Computed values

NiCuAl2 [P4/mmm], (001) plane strained biaxially by +4.5%
functional: GGA-PBE
remark: without LO-TO splitting
highest zone-center phonon: 377 cm⁻¹

YInN2 [R-3m]
functional: PET-MAD-S 1.6 (machine-learned potential)
remark: without LO-TO splitting
highest zone-center phonon: 572 cm⁻¹

Nb2CSb MAX phase
functional: MACE-MPA-0 (machine-learned potential)
remark: without LO-TO splitting
highest zone-center phonon: 500 cm⁻¹

TiSi3O8 [C2/m], on the lattice of GeSi3O8
functional: r²SCAN
remark: without LO-TO splitting
highest zone-center phonon: 952 cm⁻¹